DFT results

0.25 ML O(hcp)/Ru(0001)-(2×2), surface Ru atom (bonded to 9 Ru, and to 2 C of the adsorbate; 1.1 Å below the adsorbate-free surface's top heavy atom; one of 2 alike) beside intact adsorbed benzaldehyde, adsorbed at a surface density of 0.99 × 10¹⁴ per cm²
functional: r2SCAN on r2SCAN+rVV10 geometries
remark: a bond of the surface opens
Bader charge of Ru (ground state): 0.07 e
Bader charge of Ru (with the core hole, counting its charge): -0.22 e
range of the initial-state Ru 3d5/2 shifts over the like atoms (highest less lowest): 0.24 eV